Simulation summary

r2SCAN+rVV10 gives a top Zn atom (originally bonded to 4 F and 1 O) carrying 1 CH3CN on fluorinated wurtzite ZnO(10-10), with 11.9 F per nm² (1.34 nm² cell) (remark: the surface is metastable, as it has a lower form) a Bader charge on Zn of 1.47 e, a Σq_Bader over the ligands of 0.09 e, an outward displacement Δz of the zinc atom of 0.21 Å, a bond length from the Zn atom to its nearest bonded surface atom of 1.96 Å and a CN of Zn to the surface (remaining bonds, excluding ligands) of 4.